- WIr/AlN(101̄0) Schottky contact: r²SCAN interfacial energy 2.81 J/m²
- largely disordered Mo₃Sr–amorphous HfO₂ interface, with 4.5 O/nm² at the interface: r²SCAN (remark: a learned potential made the glass; this method failed its lab check) effective work function (EWF) 3.606 eV
- Mo₂C/GaAs(110) Schottky contact: r2SCAN with HSE06 band edges (remark: this method failed a lab check: a barrier's change between two contacts on one III–V crystal; this method failed a lab check: a barrier's change between two nitrides or other such compounds on Si or Ge) ΦBn 0.31 eV, ΦBp 0.91 eV
- monolayer MoSe2 on graphite: r2SCAN+rVV10 work per unit area to rigidly separate the interface 0.327 J/m², equilibrium interlayer distance deq 3.543 Å, work function Φ of the contact 4.297 eV, change in vacuum level upon adsorption of the 2D material 0.218 eV